FePt5 in Cmmm, orthorhombic; DFT (PBEsol) (remark: without LO-TO splitting); top zone-centre optical mode 204 cm⁻¹
Ag2Cu2TiSe4 in I-42m; r2SCAN meta-GGA; average volume per atom 22 Å³/atom
LaCuZnGa2 in I-4m2, tetragonal; AM05; lowest zone-center optical phonon frequency (negative if imaginary) 46.06 cm⁻¹
LaAu2ZnGa in I-4m2, tetragonal; vdW-DF-cx (remark: doubtful: it relaxed to a cell whose proportions differ from the given one's by over 8%); average volume per atom 21 Å³/atom
GaB3N4 in P-43m, cubic; DFT (PBEsol); double refraction (ne − no) 0.000
Sr2PdGe in Amm2, on the lattice of Ba2PdGe; DFT (PBEsol); D(E) averaged from about 0.2 eV below to about 0.2 eV above EF 0.602 states/eV per atom; Fermi velocity averaged over the Fermi surface 3.726 10⁵ m/s; direction-averaged Drude plasma frequency 3.007 eV; directionally averaged resistivity–mean free path product 24.63 10⁻¹⁶ Ω m²
Cu2AuIn in P4/mmm, tetragonal; r2SCAN meta-GGA (remark: without LO-TO splitting); top zone-centre optical mode 186 cm⁻¹
ZrVBr6 in P-31m, trigonal, at a pressure of 4.5 GPa; r2SCAN+D3(BJ); volumetric change -16.15 %